monoclinic Hf<sub>5</sub>Nb<sub>3</sub>In<sub>4</sub> intermetallic (Cm)
functional: optB86b-vdW
remark: doubtful: the average over energy may be far from the value at the Fermi level itself, and can even change the other way
mean density of states in a window of roughly ±0.4 eV centred on E<sub>F</sub>: 0.829 states/eV per atom

AgAlO2 (P63/mmc), Re substituting for Al, 1 in 8
functional: r²SCAN+D3(BJ)
remark: doubtful: the moment doesn't fit the electron count, so bands are partly filled on this k-mesh
net μ<sub>spin</sub> per cell: 2.796 Bohr magnetons
max. atomic spin moment m<sub>s</sub>: 1.616 Bohr magnetons